Simulation summary

wurtzite GaN (P63mc), Mg on Ga's site next to Zn on Ga's site, charge 0, spin 1, about Cs symmetry, nucleus: Ga with 4 N at 1.94 to 1.95 Å, 4.91 Å from the atom with the most spin, mean of 2 alike by DFT-HSE06 (remark: probably depends on the cell's size; the sign means little, as η is near 1) => C_Q(⁶⁹Ga) 1.84 MHz, EFG asymmetry (V_xx − V_yy)/V_zz 0.93